Simulation summary

crystal	system	functional	restoring force on SiI at 8.33 fs [eV/Å]	restoring force on SiI at 16.8 fs [eV/Å]	restoring force on SiI at 25.36 fs [eV/Å]	restoring force on SiI at 34.02 fs [eV/Å]	restoring force on SiI at 42.8 fs [eV/Å]	restoring force on SiI at 51.72 fs [eV/Å]
H-terminated Si(100)-(2×1) (initially one H per dimer atom) with 0.8 H atoms per nm² replaced by I	recoil ejection of SiI from the surface, single 33.0 eV recoil event, entire SiI fragment knocked perpendicularly away from the surface, initially held by 3 Si–Si bonds with its Si atom 2.29 Å lower than the highest atom, lateral cell area 1.18 nm², 0 K	r²SCAN molecular dynamics	3.35	4.50	3.30	2.27	1.80	1.67